1. tantalum mononitride(110) surface (I41md), 9.2 Å film: HSE06 surface energy 3.30 J/m2
2. Pd2NiAu(10-10) surface (R-3m), 4.0 Å film: PBEsol surface energy 1.73 J/m2
3. YCr6Ge6(10-11) surface (P6/mmm), 3.9 Å film: HSE06 (remark: doubtful: it includes the strain energy of another functional's geometry) surface energy 1.66 J/m2
4. LAH(001) surface (I41/a), 10.4 Å film: rev-vdW-DF2 (remark: doubtful: it includes the strain energy of another functional's geometry) surface energy 0.25 J/m2
5. KAu3Sn3 (Pmmn), (100) surface, 7.0 Å film: PET-OMAD-S (machine-learned potential) surface energy 0.53 J/m2
6. quaternary Heusler MnRhCoSn (F-43m), (110) surface, 6.4 Å film: HSE06 (remark: doubtful: it includes the strain energy of another functional's geometry) surface energy 1.64 J/m2
7. CaLa2Ag6(10-10) surface (P6/mmm), 21.4 Å film: PET-OMat-S (machine-learned potential) surface energy 0.79 J/m2
8. BaMn2PAs(100) surface (I4mm), 5.7 Å film: optB88-vdW (remark: doubtful: it includes the strain energy of another functional's geometry) surface energy 1.44 J/m2
9. Mg3RhCu2(10-10) surface (P-3m1), 3.8 Å film: PBEsol surface energy 1.27 J/m2
10. La2AgSi2(010) surface (C2/m), 6.6 Å film: PET-OMAD-S (machine-learned potential) surface energy 1.09 J/m2
11. TlTaSe3(010) surface (Pnma), 3.6 Å film: HSE06 surface energy 0.15 J/m2
12. NiSiP2(11-20) surface (P3m1), 3.4 Å film: HSE03 (remark: doubtful: it includes the strain energy of another functional's geometry) surface energy 0.93 J/m2
13. lautite (CuAsS), (110) face, 7.1 Å film: PBEsol surface energy 0.63 J/m2
14. LaRuPdSi2 (I-4m2), (100) surface, 12.3 Å film: vdW-DF2 (remark: doubtful: it includes the strain energy of another functional's geometry) surface energy 1.20 J/m2
15. Sc6AlN7 (C2/m), (100) surface, 9.8 Å film: mBEEF (remark: doubtful: it includes the strain energy of another functional's geometry) surface energy 1.85 J/m2
16. Sc6Se5S (C2/m), (010) surface, 11.4 Å film: r2SCAN surface energy 0.84 J/m2
17. Nb5VW4(110) surface (P4/mmm), 9.0 Å film: SevenNet-0 (machine-learned potential) surface energy 2.94 J/m2
18. Sc3As2S(010) surface (Immm), 8.0 Å film: HSE03 (remark: doubtful: it includes the strain energy of another functional's geometry) surface energy 0.67 J/m2
19. CsHgBiF6(11-20) surface (P312), 12.5 Å film: r2SCAN surface energy 0.14 J/m2
20. Ag7Cu(100) surface (Cmmm), 11.7 Å film: PBEsol surface energy 1.23 J/m2
21. CsK4H5 (C2/m), (010) surface, 8.1 Å film: PBEsol surface energy 0.28 J/m2
22. TaCo4Al5 (P4/mmm), (101) surface, 11.1 Å film: LDA (remark: doubtful: it includes the strain energy of another functional's geometry) surface energy 3.08 J/m2
23. Ca3Sn(0001) surface (P63/mmc), 11.1 Å film: HSE06 (remark: doubtful: it includes the strain energy of another functional's geometry) surface energy 0.69 J/m2
24. TiMo(010) surface (Pmmn), 4.7 Å film: PBEsol surface energy 2.70 J/m2